compound & symmetry & system & method & remark & result \\
\hline
C13H12N2O2 & P-1, no. 2 & (001) biaxial strain, ε∥ = +2.4%, ε⊥ = 0 & rVV10 & doubtful & hole eff. mass (directional harmonic avg.) 4.538 m₀ \\
C4H5N3O2 & P1 & at 4 GPa & EV93 & - & hole eff. mass (directional harmonic avg.) 1.526 m₀ \\
CsGeF3 & R3c & - & LDA & - & hole eff. mass (directional harmonic avg.) 1.248 m₀ \\
SnHf2Mg2O8 & C2/m, no. 12 & - & r2SCAN & doubtful & hole eff. mass (directional harmonic avg.) 2.302 m₀ \\
Pb2OSe & P4/nmm, no. 129 & - & BEEF-vdW & doubtful & hole eff. mass (directional harmonic avg.) 0.470 m₀ \\
TaHfYO6 & P-31c, no. 163 & - & r2SCAN & doubtful & hole eff. mass (directional harmonic avg.) 2.067 m₀ \\
C4H6N4O3Se2 & P-1 & -1.6% biaxial strain in the (100) plane & rVV10 & doubtful & hole eff. mass (directional harmonic avg.) 4.945 m₀ \\
Bi2Sr2BaO6 & I4/mmm, no. 139 & - & SCAN+rVV10 & - & hole eff. mass (directional harmonic avg.) 0.251 m₀ \\
Ta2NiCl12 & P-1, no. 2 & -2.4% [100] uniaxial strain & r²SCAN+rVV10 & doubtful & hole eff. mass (directional harmonic avg.) 3.769 m₀ \\
CdCaPH & R-3m, no. 166 & in the unit cell of CaZnPH & MS-B86bl & - & hole eff. mass (directional harmonic avg.) 0.248 m₀ \\
InSiTe3 & - & nanosheet, +1.5% in-plane biaxial strain & r2SCAN & - & hole eff. mass (directional harmonic avg.) 0.375 m₀; ΔE vs. the undeformed cell 4.353 meV atom⁻¹; mean in-plane 2D stress (positive = tensile) 1.044 N/m \\
Ta2BaAs2O11 & R-3m, no. 166 & under +3% shear between [1-100] and [11-20] & PBEsol & doubtful & hole eff. mass (directional harmonic avg.) 1.516 m₀ \\
Sn4TeS7 & P3m1, no. 156 & under biaxial strain of +3% in the (0001) plane & r²SCAN+D3(BJ) & doubtful & hole eff. mass (directional harmonic avg.) 4.213 m₀ \\
HfAu3NaTe4 & P-43m, no. 215 & - & r2SCAN & - & hole eff. mass (directional harmonic avg.) 0.324 m₀ \\
C4H10N2S4 & P21/c & +4.5% shear strain between [010] and [001] & r²SCAN+D3(BJ) & doubtful & hole eff. mass (directional harmonic avg.) 1.344 m₀ \\
CuLuBaS2Se & Cmcm, no. 63 & in the unit cell of BaLaCuS2Se & PBEsol & - & hole eff. mass (directional harmonic avg.) 0.592 m₀ \\